compound & symmetry & case & method & d$_{NN}$(Sn) in the bulk [Å] & Löwdin atomic charge on Sn (bulk) [e] \\
\hline
Ta & Im-3m & Sn on Ta's site at the 1/2⟨111⟩ 71° mixed dislocation, Burgers vector 1/2⟨111⟩, line along ⟨111⟩, glide plane (110), one defect per 8.5 Å of line & DFT (PBEsol) & 2.88 & -0.32 \\